First-principles data

* tetragonal LaCa14Ba (space group #123): r2SCAN dNN(Ca–Ca) 3.84 Å, NN Ca–La separation 3.87 Å, NN Ba–Ca separation 3.98 Å
* hexagonal IrRu3Y2 (space group #194): r2SCAN dNN(Ru–Ru) 2.54 Å, NN Ru–Ir separation 2.73 Å, NN Y–Ru separation 3.07 Å
* monoclinic YLa4S7 (space group #8): r²SCAN+rVV10 NN Y–S separation 2.68 Å, NN La–S separation 2.79 Å
* tetragonal Mg2LaSr (space group #123): r2SCAN NN La–Mg separation 3.54 Å, NN Sr–Mg separation 3.54 Å
* monoclinic SrNi(CN)4·5H2O (space group #12): r²SCAN+rVV10 NN O–H separation 0.97 Å, NN C–N separation 1.16 Å, NN Ni–C separation 1.81 Å, NN Sr–O separation 2.60 Å
* Nb2VMn3 (space group P63/mmc): r2SCAN dNN(Mn–Mn) 2.44 Å, NN V–Mn separation 2.49 Å, NN Nb–Mn separation 2.90 Å
* Mg2Rh5GaSi2 (space group P4/mbm): r2SCAN NN Rh–Si separation 2.32 Å, NN Rh–Ga separation 2.60 Å, NN Mg–Si separation 2.69 Å
* tetragonal magnesium titanium trioxide (MgTiO3) (space group #140): r2SCAN NN Ti–O separation 1.87 Å, NN Mg–O separation 2.25 Å
* triclinic Ni13Co2 (space group #2): r2SCAN dNN(Co–Co) 2.41 Å, NN Co–Ni separation 2.45 Å, dNN(Ni–Ni) 2.45 Å
* monoclinic SnAl2Ag8 (space group #12): r2SCAN NN Ag–Al separation 2.73 Å, NN Ag–Sn separation 2.88 Å
* monoclinic Y2GeCl8 (space group #12): r²SCAN+rVV10 NN Ge–Cl separation 2.64 Å, NN Y–Cl separation 2.64 Å
* orthorhombic Al5Cu6Y (space group #70): r2SCAN NN Cu–Al separation 2.48 Å, dNN(Cu–Cu) 2.49 Å, NN Y–Cu separation 3.11 Å
* rhombohedral NiCaCs2Cl6 (space group #166): r²SCAN+U+rVV10 NN Ni–Cl separation 2.41 Å, NN Ca–Cl separation 2.66 Å, NN Cs–Cl separation 3.61 Å
* trigonal Au2PuRbSb2 (space group #164): r²SCAN+rVV10 NN Au–Sb separation 2.70 Å, NN Pu–Au separation 3.19 Å, NN Rb–Sb separation 3.73 Å
* tetragonal TlFrTe2 (space group #140): r²SCAN+rVV10 NN Tl–Te separation 2.90 Å, dNN(Fr–Fr) 3.86 Å
* Lu2GeO5 (space group Pnma): r2SCAN NN Ge–O separation 1.74 Å, NN Lu–O separation 2.24 Å